When cubic Cr₃B₇O₁₃Br in F4̄3c is calculated with r2SCAN+U and HSE06, the elastic constant (C11) is 347 GPa, the elastic constant (C12) is 80.9 GPa and the elastic constant (C44) is 93.1 GPa.

When monoclinic TlBSe₃ in Cc is calculated with DFT (r2SCAN), the elastic constant (C44) is 5.3 GPa, the elastic constant (C55) is 13.7 GPa, the elastic constant (C66) is 9.4 GPa, the elastic constant (C15) is -5.8 GPa, the elastic constant (C25) is 0.6 GPa and the elastic constant (C35) is -16.5 GPa.

We ran DFT (r2SCAN) on orthorhombic ZnHg₂S₃ in Cmc2₁ and found that its elastic constant (C44) is 17.0 GPa, its elastic constant (C55) is 16.6 GPa and its elastic constant (C66) is 18.9 GPa.

We ran DFT (r2SCAN) on Bi6TiV2O16 in C2 and found that its elastic constant (C44) is 35.6 GPa, its elastic constant (C55) is 40.8 GPa, its elastic constant (C66) is 14.1 GPa, its elastic constant (C15) is -12.5 GPa, its elastic constant (C25) is -3.3 GPa and its elastic constant (C35) is -7.7 GPa.

We ran r2SCAN+rVV10 and r2SCAN on orthorhombic MgSrBaAs₂ in Cmc2₁ and found that its elastic constant (C44) is 23.8 GPa, its elastic constant (C55) is 33.6 GPa and its elastic constant (C66) is 36.5 GPa.

We ran r2SCAN+rVV10 and r2SCAN on monoclinic Ga₂InAs₃ in Cc and found that its elastic constant (C46) is -11.6 GPa.

When tetragonal SnInAgSe₄ in I4̄ is calculated with r2SCAN+rVV10 and r2SCAN, the elastic constant (C16) is 0.5 GPa.

When Li3CrO4 in P212121 is calculated with r2SCAN+U and HSE06, the elastic constant (C11) is 81.8 GPa, the elastic constant (C12) is 47.9 GPa, the elastic constant (C13) is 44.3 GPa, the elastic constant (C22) is 116 GPa, the elastic constant (C23) is 61.9 GPa and the elastic constant (C33) is 114 GPa.

We ran DFT (r2SCAN) on monoclinic Pb₂NbO₈Se₂Cl in P2₁ and found that its elastic constant (C11) is 38.7 GPa, its elastic constant (C12) is 23.0 GPa, its elastic constant (C13) is 24.5 GPa, its elastic constant (C22) is 101 GPa, its elastic constant (C23) is 15.4 GPa and its elastic constant (C33) is 94.6 GPa.

When orthorhombic Ru₂Ca₂O₇ in Ima2 is calculated with r2SCAN and HSE06, the elastic constant (C44) is 78.1 GPa, the elastic constant (C55) is 102 GPa and the elastic constant (C66) is 95.1 GPa.

We ran DFT (r2SCAN) on gamma-PbGe₄O₉ and found that its elastic constant (C46) is -15.8 GPa.

When tetragonal Ga₃AgAs₂Se₂ in P4̄m2 is calculated with DFT (r2SCAN), the elastic constant (C11) is 116 GPa, the elastic constant (C12) is 25.7 GPa, the elastic constant (C13) is 49.3 GPa, the elastic constant (C33) is 96.2 GPa, the elastic constant (C44) is 29.5 GPa and the elastic constant (C66) is 20.0 GPa.